{"formula": "niobium-doped c-SrTiO3 (Pm-3m) (Nb on 6.25% of Ti sites, 1.0×10²¹ Nb atoms per cm³)", "case": "neutral dopants in a periodic supercell, undoped r2SCAN lattice parameters, without SOC", "xc": "HSE06 on r2SCAN geometries", "remark": "not checked against measurements; forms that distort the whole host were lower", "free-electron-to-donor ratio n/N_D": 1}
{"formula": "Zn2SnO4 (P4122):In_Zn 12.5%, 3.1×10²¹ cm⁻³", "case": "neutral dopants periodically arranged on sites of symmetry 2 with 4-fold oxygen coordination, undoped lattice constants from r2SCAN, SOC omitted", "xc": "TASK on r2SCAN geometries", "remark": "not checked against measurements; another form is close in energy, and other methods may prefer it", "free-electron-to-donor ratio n/N_D": 1}
{"formula": "heavily doped InGaZnO4 (R3m) in which 1.4×10²¹ cerium atoms per cm³ replace 11.1% of the zinc atoms", "case": "crystalline, Ga and Zn in distinct layers, ordered neutral dopants, lattice constants fixed at pristine r2SCAN values, SOC neglected", "xc": "TASK on r2SCAN geometries", "remark": "not checked against measurements; one dopant per cell can't show mixed charge states", "free-electron-to-donor ratio n/N_D": 1}
{"formula": "fluorine-doped cubic SrTiO3 (space group Pm-3m), 1.23% O-site substitution, 6.2×10²⁰ cm⁻³", "case": "neutral dopants in a periodic supercell, undoped r2SCAN lattice parameters, without SOC", "xc": "LAK on r2SCAN geometries", "remark": "not checked against measurements; forms that distort the whole host were lower", "free-electron-to-donor ratio n/N_D": 1}
{"formula": "Si3Ge in the P-4m2 structure with 0.521% substitution of Si by Te (1.9×10²⁰ cm⁻³)", "case": "ordered alloy, neutral dopants (periodic supercell), site neighbored by 2 Si and 2 Ge, pristine r2SCAN lattice, site symmetry mm2, spin-orbit coupling excluded", "xc": "r2SCAN", "remark": "not checked against measurements; another form is close in energy, and other methods may prefer it; one dopant per cell can't show mixed charge states", "free-electron-to-donor ratio n/N_D": 2}